With PET-OMat-S (machine-learned potential), we obtain for Ge1 Si1 W1 [Cmmm] a bulk modulus of 190 GPa. With PET-OMat-S (machine-learned potential), we obtain for barium gallium antimonide (BaGa2Sb) [P4mm] a bulk modulus of 31 GPa. Calculations on palladium antimonide (Pd7Sb) [Fm-3m] with DFT-PBEsol yield a bulk modulus of 192 GPa. With WC, we obtain for potassium gold hydride (K2AuH) [R-3m] a bulk modulus of 14 GPa. Calculations on Y4AsN3 [Pm-3m] with vdW-DF2 yield a bulk modulus of 111 GPa. With DFT-HSE06, we obtain for MgRh2ZnGa2 intermetallic [P-3m1] a bulk modulus of 130 GPa. Calculations on Al3 Co1 Ge1 Sc3 Si1 [P-6] with DFT-PBEsol yield a bulk modulus of 112 GPa. Calculations on Mg4IrNiIn2 [P-6m2] with DFT-PBEsol yield a bulk modulus of 82 GPa. With DFT-PBEsol, we obtain for ScTiRuFe intermetallic [F-43m] a bulk modulus of 176 GPa. With MACE-MPA-0 (machine-learned potential), we obtain for CaLa2SnO6 [R3] a bulk modulus of 98 GPa. Calculations on TaRuAl intermetallic [Cmcm] with DFT-PBEsol yield a bulk modulus of 217 GPa. With MACE-MPA-0 (machine-learned potential), we obtain for As1 La1 S1 Sr1 [R3m] a bulk modulus of 53 GPa.